First-principles data

According to SCAN+rVV10, KTlSe₂ (space group I4/mcm) has a computed largest energy gap near the Fermi level of 1.278 eV and a computed energy gap between occupied and unoccupied states of 1.278 eV.
At the WC level, the (001) surface of CaSnF₆ (space group Fm3̄m) (4.2 Å film) shows a computed E_gap of 5.36 eV.
At the rVV10 level, HfSeTe (space group C2/m) shows a computed E_gap of 0.00 eV.
According to MGGAC, HfNiAl (space group P6̄2m) has a DOS within ~0.4 eV of EF of 0.392 states/eV per atom.
At the DFT-PBEsol level, Y₂Sc₃GaN₆ (space group C2/m) shows a heat of formation of -1.58 eV/atom.
At the DFT-PBEsol level, the (100) surface of Hf2Ni2Sn (space group P42/mnm) (3.5 Å film) shows a DOS within ~0.4 eV of EF of 1.054 states/eV per atom.
According to r2SCAN+D3(BJ)-ATM, Hf on the Ca site (site 1 of 3) in Ca₆Si₂O (space group P2₁/c) (1 in 24) has a net spin magnetization integrated over the cell of 2 Bohr magnetons and a largest local magnetic moment (spin contribution) of 0.276 Bohr magnetons.
At the r2SCAN+D3(BJ)-ATM level, Mg₂CdZnO₄ (space group I4̄2m) shows an electron band mass of 0.28 m_0.
As measured, bulk PbSnS2 (Pnma) has an optical gap of 1.05 eV. According to DFT-r2SCAN, the (010) surface of PbSnS₂ (space group C2/m) (10.3 Å film) has a computed E_gap of 0.00 eV.
At the DFT-HSE06 level, Cl on the Te site (site 1 of 3) in Sr₆SeTe₅ (space group C2/m) (1 in 15) (remark: doubtful: it includes the strain energy of another functional's geometry) shows a substitution energy E_sub of 0.36 eV.
According to DFT-r2SCAN, a neutral Al monovacancy (next to 2 N) in Ga₃Al₃NAs₅ (space group Pm) (24-atom cell) has a displacement d_max of the most displaced host atom of 0.460 angstrom.
According to r2SCAN+SOC, Pb on the Sn site (site 1 of 2) in SnSiGe₂ (space group Pmc2₁) (1 in 8) (remark: doubtful: it includes the strain energy of another functional's geometry) has a substitution energy E_sub of 0.52 eV.
According to WC, a neutral Si monovacancy in Zn₂GeSi₂O₈ (space group P1̄) (26-atom cell, from the pure elements) (remark: doubtful: it includes the strain energy of another functional's geometry) has an E_f of 12.04 eV.
According to DFT-HSE06, Cu on the Mg site (site 4 of 4) in Mg₂SeTe (space group Cm) (1 in 16) has a computed largest energy gap near the Fermi level of 2.108 eV, a computed energy gap between occupied and unoccupied states of 0.781 eV, a net spin magnetization integrated over the cell of 1 Bohr magnetons and a largest local magnetic moment (spin contribution) of 0.415 Bohr magnetons.
According to rVV10, a 2D form of MoVS₄ (space group Cm) (1 layer) has a WF of 6.10 eV.
According to DFT-PBEsol, In3GaSb2Bi2 (space group C2) has a heat of formation of -0.02 eV/atom.